Relaxed structures from a DFT study of interstitial Be at the B core of the 30° Shockley partial in BAs (F-43m)

They can include metastable forms and reference structures, such as a clean host or a free molecule. Learned potentials proposed many of the starting structures, and made any amorphous part.

The defect in the dipole's cell (As288B288Be, charge +2), relaxed in r2SCAN:
577
Lattice="18.0959 -16.6167 0.8433 17.1672 16.6167 -0.6945 0 0 13.5337" pbc="T T T"
As 10.554 7.947 -0.262
B 12.528 8.633 -0.166
B 24.259 8.634 -0.203
B 14.578 3.105 -0.052
As 14.526 5.176 -0.11
As 20.396 5.181 -0.085
B 16.481 5.866 -0.087
B 22.334 5.879 -0.129
As 16.464 7.937 -0.102
As 22.316 7.94 -0.141
B 18.418 8.626 -0.097
As 12.545 10.717 -0.147
As 18.425 10.696 -0.076
B 14.52 11.399 -0.084
B 20.376 11.384 -0.094
As 18.508 2.415 -0.012
B 20.443 3.113 -0.036
As 14.568 13.475 -0.018
As 20.403 13.455 -0.04
B 16.543 14.169 0.008
As 16.665 -0.351 0.095
B 12.8 0.333 0.082
B 18.598 0.344 0.078
B 22.664 -2.408 0.236
As 10.907 -0.386 0.156
B 10.941 -2.471 0.259
As 24.711 -5.861 0.384
B 9.052 -5.302 0.404
As 9.054 -3.281 0.4
As 26.692 -3.039 0.424
As 7.091 -5.936 0.504
B 26.684 -5.147 0.475
B 5.176 -2.472 0.609
B 28.709 -2.414 0.739
As 5.229 -0.371 0.741
B 3.346 0.354 0.826
As 34.759 -0.354 0.979
As 28.905 -0.339 0.985
B 32.829 0.358 1.023
As 3.549 2.436 1.007
B 5.554 3.111 1.084
As 5.596 5.189 1.159
B 29.138 3.204 1.267
As 29.146 5.251 1.314
B 7.582 5.852 1.323
B 27.194 0.569 1.411
As 27.211 2.554 1.434
B 9.565 8.656 1.395
As 9.649 2.364 1.502
As 11.565 5.168 1.499
B 25.255 5.9 1.458
As 13.517 7.942 1.541
As 25.243 7.956 1.462
B 11.609 3.09 1.568
B 23.357 3.132 1.596
As 17.468 5.176 1.614
As 23.32 5.197 1.55
B 13.529 5.864 1.561
B 19.414 5.867 1.604
As 19.394 7.934 1.591
B 15.482 8.629 1.584
B 21.34 8.623 1.561
As 15.495 10.704 1.606
As 21.341 10.685 1.578
B 17.458 11.393 1.625
As 8.095 -0.563 1.748
B 21.542 0.353 1.744
As 15.575 2.412 1.666
As 21.433 2.423 1.656
B 17.518 3.106 1.665
As 17.5 13.466 1.684
B 19.458 14.163 1.676
B 17.749 -13.472 1.845
As 13.749 -0.361 1.807
As 19.605 -0.35 1.772
As 25.464 -0.324 1.797
B 9.906 0.313 1.813
B 15.679 0.342 1.776
As 15.787 -14.169 1.853
As 17.798 -11.4 1.907
B 19.763 -10.711 1.925
B 15.869 -7.941 1.947
As 15.853 -5.874 1.936
B 17.8 -5.183 1.926
As 17.754 -3.113 1.878
B 13.84 -2.432 1.89
B 19.699 -2.42 1.878
B 13.922 -10.691 1.954
As 13.923 -8.629 1.976
As 19.781 -8.636 1.952
B 21.747 -7.951 1.996
As 21.74 -5.872 1.979
B 11.947 -5.21 1.993
B 23.706 -5.177 2.043
As 11.915 -3.142 1.953
As 23.674 -3.097 1.977
B 25.646 -2.385 2.043
As 25.695 -8.665 2.144
B 10.024 -7.979 2.081
As 10.016 -5.929 2.088
B 8.07 -2.569 2.081
As 27.674 -5.86 2.216
B 6.117 -5.252 2.216
As 6.13 -3.2 2.251
B 29.657 -5.194 2.376
B 6.347 0.317 2.411
As 29.695 -3.111 2.451
B 31.69 -2.436 2.523
As 2.389 -0.36 2.497
B 0.474 0.353 2.54
As 31.816 -0.344 2.691
B 29.88 0.398 2.785
As 6.557 2.385 2.769
As 30.048 2.474 2.933
B 28.172 5.915 3.038
B 8.579 3.027 3.096
As 8.579 5.136 3.061
As 26.224 5.244 3.138
As 10.554 7.948 3.121
B 26.225 3.198 3.161
B 10.555 5.85 3.155
As 22.319 7.94 3.239
B 12.528 8.634 3.216
B 24.262 8.634 3.172
As 12.545 10.719 3.235
As 12.62 2.401 3.309
As 24.326 2.454 3.289
B 14.573 3.102 3.333
B 20.447 3.111 3.342
As 14.524 5.175 3.273
As 20.399 5.18 3.295
B 16.48 5.865 3.296
B 22.338 5.877 3.25
As 16.464 7.937 3.28
B 18.419 8.627 3.285
As 18.428 10.698 3.305
B 14.52 11.398 3.297
B 20.382 11.387 3.287
As 20.417 13.459 3.338
B 24.409 0.388 3.417
As 18.512 2.414 3.368
As 14.568 13.474 3.362
B 16.54 14.168 3.388
As 18.707 -14.174 3.521
B 20.682 -13.476 3.548
As 16.681 -0.351 3.471
As 22.504 -0.341 3.464
B 12.743 0.333 3.485
B 18.614 0.344 3.451
B 14.836 -13.463 3.572
As 14.876 -11.392 3.629
As 20.735 -11.404 3.617
B 16.83 -10.706 3.609
As 16.842 -8.634 3.634
B 18.798 -7.946 3.639
As 18.784 -5.874 3.628
B 14.87 -5.189 3.628
As 14.828 -3.121 3.583
As 20.694 -3.113 3.595
B 10.927 -2.458 3.646
B 16.764 -2.422 3.557
B 22.646 -2.412 3.62
As 10.811 -0.393 3.559
B 22.712 -10.725 3.681
As 11.004 -8.653 3.747
As 22.733 -8.642 3.704
B 12.945 -7.952 3.682
As 12.931 -5.889 3.673
B 20.741 -5.186 3.651
B 24.707 -7.957 3.802
As 24.71 -5.862 3.771
B 9.027 -5.236 3.792
As 9.015 -3.169 3.791
As 26.692 -3.04 3.825
As 7.088 -5.928 3.883
B 26.684 -5.146 3.865
B 5.206 -2.477 3.989
B 28.712 -2.387 4.143
As 5.343 -0.391 4.099
B 3.415 0.343 4.178
As 34.75 -0.354 4.353
B 32.829 0.362 4.398
As 3.562 2.429 4.381
As 28.892 -0.309 4.477
B 5.56 3.105 4.455
As 5.6 5.186 4.537
B 29.115 3.196 4.673
As 29.14 5.244 4.707
B 7.584 5.85 4.705
As 27.183 2.54 4.84
B 25.243 5.918 4.847
As 25.238 7.968 4.845
B 9.567 8.656 4.78
As 9.624 2.354 4.891
As 11.559 5.163 4.883
As 23.314 5.202 4.937
B 13.527 5.86 4.944
As 13.517 7.939 4.923
B 21.339 8.622 4.942
As 15.578 2.412 5.046
As 21.424 2.425 5.044
B 11.597 3.081 4.953
B 17.52 3.106 5.046
B 23.346 3.136 4.983
As 17.469 5.176 4.996
B 19.414 5.867 4.985
As 19.393 7.934 4.972
B 15.482 8.627 4.966
As 15.497 10.702 4.987
As 21.337 10.683 4.962
B 17.46 11.393 5.006
As 25.401 -0.305 5.122
B 15.689 0.342 5.144
B 21.515 0.354 5.14
As 17.505 13.467 5.062
B 19.464 14.163 5.053
As 15.788 -14.168 5.238
B 17.749 -13.47 5.228
As 13.766 -0.36 5.171
As 19.589 -0.35 5.165
B 9.799 0.301 5.25
B 27.207 0.56 5.242
As 17.798 -11.399 5.29
B 13.916 -10.693 5.342
B 19.761 -10.71 5.309
As 19.779 -8.636 5.336
B 15.868 -7.942 5.331
As 15.851 -5.875 5.321
B 17.797 -5.184 5.311
As 11.918 -3.143 5.328
As 17.75 -3.114 5.263
B 13.843 -2.432 5.267
B 19.694 -2.421 5.263
As 13.921 -8.631 5.362
B 21.744 -7.951 5.38
As 10.018 -5.93 5.45
As 21.736 -5.874 5.363
B 11.949 -5.21 5.37
B 23.7 -5.178 5.426
As 23.661 -3.099 5.359
B 25.617 -2.366 5.415
As 25.696 -8.666 5.527
B 10.023 -7.979 5.45
B 8.044 -2.562 5.548
As 27.678 -5.861 5.6
B 6.112 -5.257 5.602
As 6.116 -3.209 5.65
B 29.663 -5.197 5.761
As 29.706 -3.114 5.83
B 31.709 -2.439 5.909
As 8.036 -0.558 5.913
As 2.413 -0.36 5.855
B 6.235 0.335 5.85
B 0.492 0.354 5.903
As 31.891 -0.353 6.089
B 29.991 0.365 6.149
As 6.531 2.397 6.163
As 30.065 2.46 6.31
As 8.575 5.137 6.446
B 28.167 5.929 6.424
B 8.569 3.032 6.484
B 26.21 3.242 6.533
As 26.212 5.281 6.533
B 10.554 5.849 6.538
As 10.555 7.945 6.504
B 22.33 5.881 6.635
As 22.315 7.942 6.623
B 12.53 8.63 6.599
B 24.256 8.639 6.555
As 12.551 10.712 6.617
As 12.63 2.402 6.688
As 24.318 2.463 6.679
B 14.579 3.105 6.714
B 20.438 3.114 6.728
As 14.527 5.176 6.656
As 20.393 5.182 6.679
B 16.482 5.866 6.678
As 16.464 7.937 6.663
B 18.419 8.626 6.669
As 18.425 10.697 6.689
B 14.527 11.393 6.681
B 20.377 11.384 6.671
As 14.581 13.467 6.745
As 20.403 13.455 6.724
B 12.802 0.333 6.848
B 18.594 0.344 6.839
B 24.399 0.381 6.784
As 18.505 2.415 6.753
B 16.554 14.167 6.772
As 18.715 -14.174 6.899
B 20.689 -13.478 6.925
B 16.758 -2.422 6.942
As 10.907 -0.386 6.921
As 16.664 -0.351 6.858
As 22.489 -0.34 6.859
B 14.843 -13.461 6.959
As 14.881 -11.392 7.013
As 20.738 -11.405 6.997
B 16.833 -10.705 6.993
As 16.844 -8.634 7.018
B 18.798 -7.946 7.023
As 18.784 -5.875 7.012
B 14.867 -5.187 7.013
B 20.739 -5.187 7.035
As 14.823 -3.119 6.968
As 20.69 -3.114 6.98
B 10.941 -2.47 7.025
B 22.64 -2.412 7.006
B 22.715 -10.728 7.062
As 10.999 -8.635 7.132
As 22.734 -8.644 7.086
B 12.944 -7.945 7.066
As 12.927 -5.884 7.057
Be 27.139 0.574 7.131
B 24.708 -7.958 7.184
As 24.709 -5.861 7.153
B 9.052 -5.3 7.169
B 26.684 -5.144 7.245
As 9.053 -3.28 7.165
As 26.691 -3.031 7.2
As 7.089 -5.933 7.264
B 5.176 -2.472 7.374
B 28.727 -2.418 7.529
As 5.227 -0.371 7.505
B 3.344 0.354 7.589
As 34.797 -0.356 7.739
B 32.89 0.356 7.781
As 3.549 2.436 7.772
B 5.554 3.111 7.85
As 29.013 -0.354 7.866
As 5.596 5.189 7.925
B 29.148 3.197 8.049
As 29.149 5.252 8.085
B 7.582 5.851 8.09
As 27.191 2.629 8.242
B 25.231 5.951 8.231
As 25.23 7.988 8.232
B 9.568 8.653 8.161
As 9.649 2.364 8.268
B 11.609 3.089 8.334
As 11.566 5.167 8.265
As 23.308 5.211 8.32
B 13.53 5.863 8.327
As 13.519 7.94 8.308
B 21.34 8.625 8.327
As 21.34 10.687 8.344
As 15.575 2.413 8.433
As 21.416 2.428 8.428
B 17.518 3.106 8.433
B 23.336 3.145 8.368
As 17.468 5.176 8.382
B 19.413 5.868 8.371
As 19.394 7.935 8.357
B 15.484 8.627 8.351
As 15.499 10.701 8.374
B 17.46 11.392 8.392
B 19.461 14.162 8.444
As 8.094 -0.563 8.514
As 19.579 -0.349 8.547
As 25.34 -0.338 8.547
B 15.681 0.343 8.543
B 21.497 0.356 8.524
As 17.505 13.465 8.452
As 15.808 -14.17 8.616
B 17.761 -13.469 8.61
As 17.749 -3.114 8.647
B 19.691 -2.42 8.647
As 13.75 -0.36 8.574
B 9.905 0.313 8.579
As 17.804 -11.398 8.673
B 13.924 -10.689 8.723
B 19.765 -10.711 8.692
As 13.923 -8.627 8.744
As 19.781 -8.637 8.719
B 15.87 -7.941 8.714
As 15.851 -5.874 8.704
As 21.735 -5.875 8.746
B 17.797 -5.184 8.694
As 11.915 -3.14 8.72
As 23.657 -3.105 8.744
B 13.841 -2.431 8.657
B 10.021 -7.97 8.849
B 21.745 -7.952 8.763
B 11.947 -5.206 8.76
B 23.7 -5.183 8.81
B 8.069 -2.568 8.847
B 25.624 -2.391 8.81
As 25.696 -8.666 8.91
As 10.016 -5.922 8.855
As 27.681 -5.865 8.98
B 6.117 -5.251 8.982
As 6.129 -3.199 9.018
B 27.138 0.594 9.026
B 29.669 -5.21 9.142
As 29.72 -3.134 9.216
B 6.344 0.317 9.178
B 31.719 -2.445 9.287
As 2.397 -0.361 9.268
B 0.486 0.352 9.313
As 31.926 -0.357 9.451
B 30.047 0.362 9.539
As 6.556 2.384 9.536
As 30.094 2.463 9.688
As 8.579 5.135 9.827
B 28.171 5.929 9.801
B 8.579 3.026 9.863
B 26.192 3.296 9.926
As 26.204 5.309 9.901
B 10.555 5.848 9.921
As 10.556 7.945 9.888
B 24.257 8.646 9.947
As 14.524 5.175 10.041
B 22.333 5.884 10.022
As 16.464 7.937 10.049
As 22.316 7.946 10.01
B 12.53 8.628 9.984
As 12.55 10.71 10.004
As 12.621 2.401 10.076
As 18.509 2.416 10.14
As 24.312 2.47 10.055
B 14.574 3.103 10.101
B 20.442 3.115 10.116
As 20.395 5.183 10.066
B 16.48 5.865 10.064
B 18.419 8.627 10.054
As 18.428 10.698 10.074
B 14.524 11.394 10.067
B 20.382 11.387 10.056
As 14.575 13.469 10.133
As 20.418 13.459 10.108
As 16.677 -0.35 10.245
As 22.466 -0.338 10.239
B 18.607 0.346 10.229
B 24.351 0.388 10.194
B 16.546 14.167 10.16
As 18.714 -14.174 10.289
B 14.863 -13.458 10.335
B 20.686 -13.475 10.316
B 16.763 -2.421 10.327
As 10.811 -0.392 10.326
B 12.743 0.333 10.252
As 14.888 -11.389 10.393
As 20.737 -11.403 10.385
B 16.838 -10.702 10.375
B 22.713 -10.724 10.448
As 16.846 -8.632 10.401
B 12.947 -7.945 10.448
B 18.8 -7.945 10.406
As 12.933 -5.884 10.44
As 18.784 -5.874 10.395
B 14.871 -5.187 10.396
B 20.74 -5.186 10.418
As 14.828 -3.119 10.351
As 20.691 -3.114 10.364
B 10.927 -2.457 10.413
B 22.64 -2.409 10.39
As 11.006 -8.641 10.512
As 22.734 -8.642 10.471
As 24.713 -5.862 10.535
B 24.709 -7.958 10.568
B 9.027 -5.232 10.561
B 26.691 -5.15 10.625
As 9.015 -3.167 10.559
As 26.707 -3.045 10.579
As 7.085 -5.92 10.655
B 5.206 -2.478 10.758
B 27.225 0.575 10.807
B 28.741 -2.402 10.89
As 5.343 -0.391 10.87
B 3.415 0.343 10.952
As 34.769 -0.356 11.136
As 29.003 -0.324 11.153
B 32.857 0.357 11.178
As 3.562 2.429 11.15
B 5.56 3.104 11.224
As 5.6 5.186 11.304
B 29.142 3.204 11.405
As 27.221 2.534 11.489
As 29.151 5.251 11.461
B 7.584 5.85 11.471
B 9.567 8.653 11.545
B 25.241 5.931 11.621
As 25.237 7.976 11.622
As 9.623 2.354 11.659
B 11.596 3.081 11.72
As 11.559 5.163 11.651
As 23.314 5.207 11.707
B 13.526 5.86 11.713
As 13.517 7.939 11.693
As 19.393 7.934 11.742
B 15.482 8.627 11.736
B 21.338 8.623 11.714
As 21.337 10.683 11.732
As 25.525 -0.283 11.797
As 15.577 2.413 11.815
As 21.426 2.426 11.816
B 17.519 3.107 11.817
B 23.349 3.141 11.751
As 17.468 5.176 11.765
B 19.413 5.868 11.756
As 15.497 10.702 11.758
B 17.46 11.392 11.776
As 17.504 13.466 11.834
B 19.463 14.163 11.825
As 13.765 -0.36 11.94
As 19.592 -0.349 11.944
B 15.687 0.343 11.915
B 21.521 0.356 11.921
As 15.801 -14.168 12.004
B 17.757 -13.468 11.997
As 17.752 -3.113 12.032
B 13.843 -2.431 12.035
B 19.697 -2.42 12.034
B 9.799 0.301 12.017
As 17.802 -11.397 12.058
B 13.925 -10.688 12.102
B 19.764 -10.708 12.077
As 13.925 -8.627 12.127
As 19.782 -8.633 12.103
B 15.871 -7.939 12.098
B 21.748 -7.947 12.146
As 15.853 -5.873 12.089
As 21.742 -5.868 12.129
B 11.949 -5.208 12.137
B 17.799 -5.182 12.079
As 11.918 -3.142 12.096
As 23.681 -3.086 12.12
B 10.024 -7.974 12.218
As 10.018 -5.927 12.217
B 23.709 -5.171 12.19
B 25.648 -2.352 12.163
As 25.696 -8.667 12.293
B 8.044 -2.562 12.317
As 27.678 -5.864 12.364
B 6.112 -5.256 12.375
As 6.116 -3.208 12.421
B 29.662 -5.203 12.525
As 29.706 -3.124 12.592
As 2.411 -0.36 12.633
B 6.236 0.335 12.619
B 31.7 -2.439 12.673
As 8.037 -0.558 12.681
B 0.489 0.352 12.685
As 31.851 -0.348 12.843
B 29.938 0.392 12.887
As 6.531 2.397 12.931
As 30.06 2.472 13.063
B 26.251 3.17 13.248
As 8.575 5.138 13.214
B 28.177 5.925 13.179
B 8.569 3.032 13.251
As 26.24 5.235 13.271
B 10.553 5.85 13.306
As 24.349 2.455 13.435
B 24.523 0.401 13.517
As 12.629 2.402 13.456
As 22.567 -0.339 13.609
As 18.713 -14.174 13.671
B 14.843 -13.46 13.718
B 20.688 -13.479 13.695
As 14.823 -3.119 13.735
As 20.705 -3.107 13.745
B 16.759 -2.422 13.71
As 14.881 -11.39 13.776
As 20.738 -11.405 13.765
B 16.834 -10.703 13.759
B 22.714 -10.728 13.83
As 16.845 -8.632 13.784
B 12.945 -7.947 13.831
B 18.801 -7.943 13.79
As 12.928 -5.885 13.824
As 18.789 -5.871 13.778
B 14.868 -5.187 13.78
B 20.747 -5.181 13.801
As 11.001 -8.638 13.895
As 22.735 -8.643 13.853
B 24.708 -7.958 13.951
